Calculated properties

Ba1 O6 Pb1 Zr2 (Pmm2, No. 25), +3% (001) biaxial strain, out-of-plane dimension fixed | HSE06@PBE | calculated band gap Eg: 4.6 eV
B5 Ga1 N4 P2 (Cm, No. 8) | rev-vdW-DF2 | formation enthalpy: -0.4 eV atom⁻¹